bare amorphous Al2O3, surface Al atom (bonded to 3 O, and to C of the adsorbate; 0.2 Å below the adsorbate-free surface's top heavy atom) beside reacted AlMe2Cl (split into C2H6Al (on Al and O) and Cl (on Al)), coverage 0.90 per nm² | PBEsol ΔSCF on r²SCAN+rVV10 geometries (remark: its lab check passed, but had no case like this; one small patch, and a learned potential made the glass; its calibration, in a metal, may not carry over; other products may be lower) | Al 2p3/2 XPS peak position on a binding-energy scale zeroed at the adsorbate-free surface's vacuum level and calibrated with one measured line 80.12 eV